Calculations on RePd2PtO6 (Cmmm) with r2SCAN meta-GGA yield a density of states within about 0.2 eV of the Fermi level of 0.580 states/eV per atom.